Simulation summary

PBEsol gives CuAu-ordered GaAlAs2 (P-4m2) (+1.6% uniaxial strain along [001]) an elastic stiffness coefficient c13 of 48.48 GPa, an elastic stiffness coefficient c33 of 110.6 GPa, an elastic stiffness coefficient c44 of 51.76 GPa, an E_strain of 1.373 meV atom⁻¹, a uniaxial stress (+ tensile, − compressive) of 1.235 GPa and a Poisson's ratio from the Hill-averaged bulk and shear moduli of 0.252.